Q: What does transition-state theory on ωB97M-V//r2SCAN+rVV10 give for the reaction Ru(dmbd)(CO)3 → Ru(dmbd)(CO)2* + CO (Ru(dmbd)(CO)3 = tricarbonyl(2,3-dimethylbutadiene)ruthenium) at a full inhibitor layer of butylphosphonic acid (bound by BuPO3H2 + OH* → PC4H10O3* + H2O; 3.4 per nm²) on amorphous SiO2 with 4.1 OH per 100 Å² of surface (surface cell area 1.45 nm², p = 10 Pa) (remark: not checked against measurements; from a constrained structure, not a true saddle; one patch of a glass that a learned potential made; the slab has a lower form; with estimated vibrations)?
A: The log10 of the rate constant of the reaction from the adsorbed state in s⁻¹ (250 °C) is -34.3.

Task: estimate the transition-state theory on rev-vdW-DF2//r2SCAN+rVV10 result for the reaction RuO4 → RuO4* (in which the surface's Si-N bond parts) at a full inhibitor layer of butylamine (bound by BuNH2 → C4H11N*; 1.7 per nm²), less one molecule per cell, on a-Si3N4 with 4.3 NH2/nm² and 4.3 NH/nm² (surface cell area 1.16 nm², p = 10 Pa) (remark: not checked against measurements; a lower path may exist; from a constrained structure, not a true saddle; its edge-sharing tetrahedra may be unusually reactive; one patch of a glass that a learned potential made; the adsorbed precursor is ionized, so this holds only at about one per cell; the slab has a lower form; with estimated vibrations).
Answer: log10 of the rate constant of the reaction from the adsorbed state in s⁻¹ (250 °C) -12.1

Task: estimate the transition-state theory on HSE06-D3(BJ)//r2SCAN+rVV10 result for the reaction Ru(EtCp)2 → Ru(EtCp)* + EtCp* (Ru(EtCp)2 = bis(ethylcyclopentadienyl)ruthenium) on amorphous HfO2 with 6.7 OH per nm² (1.19 nm² cell, gas at 10 Pa) (remark: r2SCAN+rVV10 missed its lab check on sticking probabilities; crowded by its periodic images; one patch of a glass that a learned potential made; the saddle may be that of another motion; with estimated vibrations).
Answer: log10 of the rate constant of the reaction from the adsorbed state in s⁻¹ (250 °C) -19.7

Task: estimate the transition-state theory on optB88-vdW//r2SCAN+rVV10 result for the reaction OH* + EtSH → SEt* + H2O (EtSH = ethanethiol) on amorphous Al2O3 with 7.2 OH per nm² (1.11 nm² cell, gas at 10 Pa) (remark: r2SCAN+rVV10 missed its lab check on sticking probabilities; an unconfirmed saddle; one patch of a glass that a learned potential made; other bonds change too; the slab has a lower form; with estimated vibrations).
Answer: log10 of the rate constant of the reaction from the adsorbed state in s⁻¹ (250 °C) 4.9

Task: estimate the transition-state theory on rev-vdW-DF2//r2SCAN+rVV10 result for the reaction [C4H9S]* + Mo(MeCp)(CO)2(NO) → [C4H9S]Mo(MeCp)(CO)(NO)* + CO (Mo(MeCp)(CO)2(NO) = dicarbonyl(methylcyclopentadienyl)(nitrosyl)molybdenum) at a full inhibitor layer of butanethiol (bound by BuSH → C4H9S* + ½ H2; 5.9 per nm²) on clean molybdenum (110) surface (surface cell area 1.54 nm², p = 10 Pa) (remark: not checked against measurements; from a constrained structure, not a true saddle; with estimated vibrations).
Answer: log10 of the rate constant of the reaction from the adsorbed state in s⁻¹ (250 °C) -43.1

Task: estimate the transition-state theory on rev-vdW-DF2//r2SCAN+rVV10 result for the reaction [C2H3O2]* + Ta(NMe2)5 → NMe2* + [C2H3O2]Ta(NMe2)4* (Ta(NMe2)5 = pentakis(dimethylamido)tantalum) at a full inhibitor layer of acetic acid (bound by AcOH → C2H3O2* + ½ H2; 7.6 per nm²) on bare Ru(0001) (1.57 nm² cell, gas at 10 Pa) (remark: not checked against measurements; a surface atom is drawn up, over an unknown barrier; from a constrained structure, not a true saddle; with estimated vibrations).
Answer: log10 of the rate constant of the reaction from the adsorbed state in s⁻¹ (250 °C) -60.0

Task: estimate the transition-state theory on rev-vdW-DF2//r2SCAN+rVV10 result for the reaction [C6H13S]* + HfCl4 → Cl* + [C6H13S]HfCl3 at a full inhibitor layer of hexanethiol (bound by HexSH → C6H13S* + ½ H2; 6.1 per nm²), less one molecule per cell, on clean tungsten (110) surface (surface cell area 1.48 nm², p = 10 Pa) (remark: not checked against measurements; from a constrained structure, not a true saddle; the reference layer relaxed to a lower form; the top may be a constrained point on the way into the layer; with estimated vibrations).
Answer: log10 of the rate constant of the reaction from the adsorbed state in s⁻¹ (250 °C) -10.4

Q: What does transition-state theory on HSE06-D3(BJ)//r2SCAN+rVV10 give for the reaction Mo(NMe2)4 → Mo(NMe2)3* + NMe2* (with further changes of bonds; Mo(NMe2)4 = tetrakis(dimethylamido)molybdenum) on hydroxylated m-ZrO2(-111) with 4.5 bridging OH/nm² (surface cell area 1.33 nm², p = 10 Pa) (remark: r2SCAN+rVV10 missed its lab check on sticking probabilities; a lower path may exist; includes a rearrangement of the surface; its electronic state is in doubt; with estimated vibrations)?
A: The log10 of the rate constant of the reaction from the adsorbed state in s⁻¹ (250 °C) is -0.7.

Q: What does transition-state theory on optB88-vdW//r2SCAN+rVV10 give for the reaction [C5H7O2]* + Ru(EtCp)(dmpd) → dmpd* + [C5H7O2]Ru(EtCp)* (Ru(EtCp)(dmpd) = (2,4-dimethylpentadienyl)(ethylcyclopentadienyl)ruthenium) at a full inhibitor layer of acetylacetone (enol) (bound by Hacac → C5H7O2* + ½ H2; 3.4 per nm²) on TiN (100), bare (surface cell area 1.78 nm², p = 10 Pa) (remark: not checked against measurements; from a constrained structure, not a true saddle; its electronic state is in doubt; with estimated vibrations)?
A: The log10 of the rate constant of the reaction from the adsorbed state in s⁻¹ (250 °C) is -49.0.